Calculated properties

Crystal	Case	Theory	Remark	Solute binding energy at the most stable site relative to an interstitial site in bulk Ta, negative if bound [eV]
F at the Σ3 (112)[1-10] symmetric tilt grain boundary in bcc Ta	one solute atom per 0.80 nm²	RPBE	the same calculation in r2SCAN missed its lab check	-0.26